Simulation summary

According to r2SCAN, Ni2Zn3Ge (Fd-3m, #227) has a Ge 4p orbital occupancy per atom of 3.5 and an occupied Ge 4p band center relative to the Fermi level of -4.74 eV.

According to r2SCAN + SOC, NaLiY2Cl8 (Cmmm, #65) has a hole-band spin splitting of 0.00 meV, a valence-band linear Rashba/Dresselhaus spin-splitting coefficient of 0.00 eV Å, a CB spin splitting of 0.00 meV and a spin-splitting parameter α of the conduction band of 0.00 eV Å.

At the HSE06 level, BaLaZnRuO6 (P1) shows a theoretical direct band gap of 2.68 eV.

At the r2SCAN level, Mg3Rh3In2 (Pmmm) shows a g(EF) of 0.30 per eV per atom.

At the r2SCAN level, Nb6Ni7 mu phase shows a Nb 4d orbital occupancy per atom of 4.3, an occupied Nb 4d band center relative to the Fermi level of -2.41 eV, a Ni 3d orbital occupancy per atom of 8.7 and an occupied Ni 3d band center relative to the Fermi level of -2.44 eV.

According to r2SCAN, Ba2Pt4In3Sn (P-4m2, #115) has a volume of 24.5 Å³/atom.

At the r2SCAN level, Ra2ZnN2 (I4/mmm, #139) shows an electron effective mass in the ab plane of 0.84 m₀ and a c-axis electron effective mass of 0.32 m₀.

According to r2SCAN, YPdAu (I4mm) has a mean Bader atomic volume of yttrium of 14.2 Å^3, a mean Bader atomic volume of palladium of 21.6 Å^3 and a mean Bader atomic volume of gold of 24.2 Å^3.

At the r2SCAN level, LiY4CuO8 (Cmmm, #65) shows a m*_DOS (electrons) of 3.8 m₀, a conduction-band effective DOS at room temperature of 1.8e+20 cm⁻³, an energy separation to the next conduction band of 4.64 eV, a hole eff. mass of 1.1 m₀, a density of states effective mass of holes of 3.3 m₀ and a Nv at room temperature of 1.5e+20 cm⁻³.

At the r2SCAN+rVV10 shifted to the HSE06 gap level, RbPb2BiCl8 (P2/m, #10) shows a n(0) of 1.96, a high-frequency dielectric constant of 3.83, a RI at 589 nm of 2.03, a long-wavelength birefringence of 0.070, a double refraction for 589 nm light of 0.082 and a V-number of 17.

At the r2SCAN level, CaCuO2 (P4/mmm) shows an energy separation to the next valence band of the same spin of 0.94 eV.

At the r2SCAN level, CsMgAlH6 (Imma, #74) shows a mean Bader atomic volume of cesium of 34.5 Å^3, a mean Bader atomic volume of magnesium of 5.9 Å^3, a mean Bader atomic volume of aluminum of 4.6 Å^3 and a mean Bader atomic volume of hydrogen of 11.5 Å^3.

According to r2SCAN, SrHoCuS3 (Cmcm) has an a-axis electron effective mass of 0.37 m₀, a b-axis electron effective mass of 0.88 m₀ and a c-axis electron effective mass of 0.99 m₀.

At the r2SCAN+rVV10 level, C26H32B2N2P2 (P-1, #2) shows a C 2p orbital occupancy per atom of 2.9, an occupied C 2p band centre relative to the VBM of -4.21 eV, a H 1s orbital occupancy per atom of 0.7, an occupied H 1s band centre relative to the VBM of -4.50 eV, a B 2p orbital occupancy per atom of 2.8 and an occupied B 2p band centre relative to the VBM of -1.34 eV.

At the r2SCAN level, SrMnHfN3 (P21/m) shows an energy separation to the next valence band of the same spin of 0.41 eV.

According to r2SCAN, LaCu9Sn4 (I4/mcm, #140) has a Sn 5s orbital occupancy per atom of 1.4, an occupied Sn 5s band center relative to the Fermi level of -8.30 eV, a Sn 5p orbital occupancy per atom of 3.2 and an occupied Sn 5p band center relative to the Fermi level of -3.84 eV.

According to r2SCAN+U+rVV10, GdCrCl6 (C2, #5) has a theoretical energy gap of 2.78 eV.

According to HSE06, ZnCoTeO6 (P-31c, #163) has a theoretical energy gap of 2.61 eV.

At the r2SCAN+rVV10 level, SrCaIrGa (R3m, #160) shows a rigidity modulus of 10.8 GPa, a modulus of elasticity in tension of 29.3 GPa, a Poisson's ratio ν of 0.35, a calculated density of 5.36 g/cm³, a bulk modulus (K) of 26.0 GPa and an A^U of 2.5.

According to r2SCAN+U+rVV10, CsCoRuCl6 (C2, #5) has a Ru–Cl nearest-neighbor distance of 2.34 Å, a Co–Cl nearest-neighbor distance of 2.43 Å and a Cs–Cl nearest-neighbor distance of 3.40 Å.

At the r2SCAN level, Sr2RuRhGe2 (P-4m2, #115) shows a wavelength of the dip in R(λ) of 470 nm and a dip reflectivity R_dip of 36 %.

At the r2SCAN+U+rVV10 level, Tl2MnF5·H2O (Cmcm, #63) shows an elastic constant C44 of 23.4 GPa, an elastic constant C55 of 12.9 GPa and an elastic constant C66 of 13.4 GPa.

According to r2SCAN, KAgPu2S4 (Cmcm, #63) has an a-axis electron effective mass of 2.5 m₀ and a c-axis electron effective mass of 16 m₀.

According to r2SCAN, Mn2Pt3Cu (Pmmm, #47) has a product of resistivity and electron mean free path along the least favourable axis of 19.8 ×10⁻¹⁶ Ω m².